- monoclinic Zn₂Sn₂As₃Sb (C2): hybrid DFT (HSE06) CBM effective mass 0.03 m₀
- rhombohedral BeZn₃S₂Se₂ (R3m): DFT (r2SCAN) CBM effective mass 0.19 m₀